Calculated properties

crystal, system, method, remark, vertical level above valence band of β-Ga2O3 (charge +1 to 0) [eV], ionic relaxation energy in charge state 0 after a vertical transition from charge state +1 [eV], vertical level above valence band of β-Ga2O3 (charge 0 to +1) [eV], ionic relaxation energy in charge state +1 after a vertical transition from charge state 0 [eV], "total mass-weighted displacement, +1/0 [amu^½ Å]"
O vacancy near the amorphous Al2O3/β-Ga2O3(-201) interface, "site in the amorphous Al2O3 film, 1.1 Å off interface 1, CN = 3 (Al)", hybrid DFT (HSE06), one site in one model; a metastable level; this method missed its lab check; includes rebonding, 4.79, 1.47, 1.69, 1.62, 5.0